First-principles data

Compound, System, Method, Remark, r(Si···H) of the scissile bond in the transition structure [Å], Modulus of the imaginary harmonic frequency of the transition structure on a rigid slab [cm-1], net adsorbate charge at the transition state from Bader analysis [e], ZPE correction to the forward barrier [eV]
elementary reaction Si₃H₈* → SiH₃SiH₂SiH₂* + H* on Si-terminated MoSi₂(112) (tetragonal phase) at a preadsorbed Si coverage of 16.9 nm⁻², slab cell with a surface area of 1.24 nm², rev-vdW-DF2, the layer has a lower arrangement that the search missed; the surface itself rearranges; counts from the reactant's rearranged layer, 1.73, 68, -0.34, -0.03